At the HSE06-D3(BJ)//r2SCAN+rVV10 level, the reaction N-H* + N-Zr(NMe2)3* → (N)2Zr(NMe2)2* + HNMe2 (later ligand exchange; following N-H* + Zr(NMe2)4 → N-Zr(NMe2)3* + HNMe2; the grafted Zr is bonded to one NH and one NH2 of the surface) on (0001) surface of β-Si3N4 covered with NH2 (6.0 nm⁻²) and NH (6.0 nm⁻²) (in-plane supercell area of 1.50 nm²) (remark: may be largely strain) shows a computed energy gap of the reacted thin slab including surface states once any gaseous product has left of 3.98 eV, an E_HOMO (slab, vs. vacuum, after reaction, any gas product removed) of -5.10 eV and a slab ε_LUMO referenced to the vacuum level (after the step, any evolved gas removed) of -1.12 eV.

According to r2SCAN ΔSCF on r2SCAN+rVV10 geometries, a C atom (in C4F5; bonded to C and F, and to O of the surface) of reacted hexafluorobutadiene (split into C4F5 (on Mg and O) and F (on Mg)) on bare MgO(100) (coverage 0.71 per nm²) (remark: its lab check passed, but had no case like this; other products may be lower) has an EB(C 1s) (adsorbate-free surface E_vac = 0, calibrated to one experimental line) of 293.14 eV.

At the r2SCAN meta-GGA level, an O atom (bonded to 2 In and 1 Zn; to 2 In and 2 Zn without the defect; 2.91 Å from the defect) at an O vacancy holding one H (charge -1; as H on metal; the missing O was bonded to 1 In, 1 Ga and 2 Zn; nearest metals In at 1.6 Å, Ga at 1.6 Å, Zn at 2.5 Å, Ga at 2.9 Å and Zn at 2.9 Å) in amorphous InGaZnO_x (In/Ga/Zn molar ratio 1/1/2) (remark: such values missed their lab check; a learned potential made the glass; metals trap two of the electrons, and in HSE06 such forms are almost never as stable as charge +1) shows a ¹⁷O quadrupole coupling constant (C_Q) of -4.80 MHz and an asymmetry ηQ of the quadrupole coupling tensor of 0.72.

At the ωB97M-V/SMD//B3LYP-D4 level, the first intermediate in the aqueous cleavage of the Si-N bond of Si(NH2)2-NH in the ring Si(NH2)2NH(SiH2NH) (a cluster model of silicon nitride) by water (helped by H3PO4) (3 further explicit waters, etchant at 1 mol/L, associative path; at this point: adduct) shows a Si-N Wiberg bond order (bond to the leaving group) of 0.72 and a WBI(Si–O, new bond) of 0.40.

According to r2SCAN meta-GGA, a Cd substitutional on Y in YAG (Y3Al5O12) [Ia-3d] has a shortest Cd–O bond length, q = 0 of 2.27 Å and a distance of the Cd atom from the lattice site, charge 0 of 0.06 Å.

According to DFT (PBEsol), rock salt-type ZnO:Na,In (8.33% Na, 8.33% In, relative to all cations) (fully relaxed, single Zn40Na4In4O48 SQS) (remark: the same calculation in r2SCAN+rVV10 missed its lab check) has an energy above the wurtzite phase of 117.7 meV per formula unit.

At the ωB97M-V/C-PCM//B3LYP-D4 level, the combined attack of HF and H3O⁺ in water that cleaves the Nb–N bond of the oxidized niobium nitride surface model NbO(OH)2-NHNbO(OH)2 (microsolvated by 3 additional H2O, c(preassociated etchant) = 1 mol/L, entering ligand first adds to the metal center) (remark: this method missed its lab check; the metal has fewer neighbors than in many solids, so may react far more easily than its film; the metal may hold too few waters; ωB97M-V's barriers on metals are below measured ones; forms with a further bridge, which can be much lower, were left out) shows a Gibbs free energy barrier at 25 °C (largest rise from the reactants or any preceding minimum) of 29.8 kJ mol⁻¹ and a base-10 logarithm of the per-bond Eyring rate in s⁻¹ at 25 °C and a pre-associated etchant concentration of 1 mol L⁻¹ of 7.6.

According to r2SCAN with a full core hole, an O atom (of a hydroxyl; neighbours Ga at 2.00 Å (which has 5 O), In at 2.19 Å (5 O), In at 2.40 Å (6 O); H at 0.986 Å; 0.99 Å from the defect) at interstitial H (charge +1; as a hydroxyl; nearest metals Ga at 2.5 Å, In at 2.6 Å, Ga at 2.6 Å, In at 2.7 Å and In at 2.9 Å) in a-In-Ga-O (cation ratio In:Ga = 1:2) (convolved with a 1 eV broadening function, energies calibrated on the observed peak of ZnO) (remark: such values missed their lab check; a learned potential made the glass) has a leading-edge position of the O K-edge XAS at σ_abs = 0.25 Mb of 533.66 eV, an E_centroid (O K-edge XAS, 528–548 eV) of 539.44 eV, a position of the 1st of 2 absorption peaks at the O K edge of 535.1 eV and an O K-edge absorption peak energy (2nd of 2 peaks) of 537.7 eV.